Calculated properties

crystal; case; functional; remark; ΔE_B(In 1s, initial state) with respect to the pristine-film In average [eV]; In 1s BE shift (initial state only, same atom, defective minus pristine) [eV]
amorphous 2:1:1 indium-gallium-zinc oxide; "In atom (bonded to 6 O; to 5 O without the defect; 3.08 Å from the defect) at an O vacancy (charge +2; the missing O was bonded to 1 In and 2 Ga; nearest metals Ga at 2.3 Å, In at 2.5 Å, Ga at 2.6 Å, In at 3.1 Å and In at 3.6 Å)"; DFT-r2SCAN; "not checked against measurements; a learned potential made the glass; without the cell's charged background, about 0.2 eV higher per unit of positive charge; with the core hole its sign may differ"; -0.40; -0.54
a-InGaZnO4 (low density, 5.53 g/cc); "In atom (bonded to 6 O; 2.79 Å from the defect) at interstitial H (charge +1; as a hydroxyl; nearest metals Zn at 2.5 Å, Ga at 2.7 Å, In at 2.8 Å, Zn at 2.9 Å and Zn at 3.0 Å)"; DFT-r2SCAN; "not checked against measurements; a learned potential made the glass; without the cell's charged background, about 0.2 eV higher per unit of positive charge; with the core hole its sign may differ"; 0.86; 0.39
In-Zn-O in the amorphous phase (In:Zn at. ratio 2:1); "In atom (bonded to 6 O; 3.68 Å from the defect) at an O vacancy (charge +2; the missing O was bonded to 3 In; nearest metals In at 2.2 Å, In at 2.4 Å, In at 2.6 Å, In at 3.2 Å and Zn at 3.3 Å)"; DFT-r2SCAN; "not checked against measurements; a learned potential made the glass; without the cell's charged background, about 0.2 eV higher per unit of positive charge; with the core hole its sign may differ"; -0.28; 0.12
In-Zn-O in the amorphous phase (In:Zn at. ratio 1:3); "In atom (bonded to 5 O; 2.90 Å from the defect) at interstitial H (charge +1; as a hydroxyl; nearest metals Zn at 2.4 Å, Zn at 2.5 Å, Zn at 2.5 Å, Zn at 2.5 Å and In at 2.6 Å)"; DFT-r2SCAN; "not checked against measurements; a learned potential made the glass; without the cell's charged background, about 0.2 eV higher per unit of positive charge; with the core hole its sign may differ"; 0.36; 0.05
amorphous 3:1:2 indium-gallium-zinc oxide; "In atom (bonded to 6 O; 3.42 Å from the defect) at an O vacancy (charge +2; the missing O was bonded to 3 In and 1 Zn; nearest metals Zn at 1.9 Å, In at 2.3 Å, In at 2.4 Å, In at 2.6 Å and In at 3.4 Å)"; DFT-r2SCAN; "not checked against measurements; a learned potential made the glass; includes a lasting rearrangement of the glass; without the cell's charged background, about 0.2 eV higher per unit of positive charge; with the core hole its sign may differ"; -0.26; -0.15
amorphous 3:1:1 indium-gallium-zinc oxide; "In atom (bonded to 5 O; to 6 O without the defect; 2.45 Å from the defect) at an O vacancy (charge 0; the missing O was bonded to 3 In and 1 Ga; nearest metals In at 2.1 Å, In at 2.1 Å, Ga at 2.2 Å, In at 2.4 Å and In at 2.6 Å)"; DFT-r2SCAN; "not checked against measurements; a learned potential made the glass; it may ionize in a larger cell; with the core hole its sign may differ"; 0.11; 0.27
amorphous 4:1:1 indium-gallium-zinc oxide; "In atom (bonded to 5 O; to 6 O without the defect; 2.40 Å from the defect) at an O vacancy (charge 0; the missing O was bonded to 2 In and 2 Ga; nearest metals Ga at 1.5 Å, Ga at 1.7 Å, In at 2.3 Å, In at 2.4 Å and Ga at 3.4 Å)"; DFT-r2SCAN; "not checked against measurements; a learned potential made the glass; the structure isn't a minimum in HSE06; with the core hole its sign may differ"; 0.49; 0.19
In-Ga-O in the amorphous phase (In:Ga at. ratio 3:1); "In atom (bonded to 5 O; 3.90 Å from the defect) at an O vacancy (charge +2; the missing O was bonded to 1 In and 2 Ga; nearest metals Ga at 2.1 Å, In at 2.3 Å, Ga at 2.8 Å, In at 3.4 Å and Ga at 3.4 Å)"; DFT-r2SCAN; "not checked against measurements; a learned potential made the glass; includes a lasting rearrangement of the glass; without the cell's charged background, about 0.2 eV higher per unit of positive charge; with the core hole its sign may differ"; 0.13; 0.32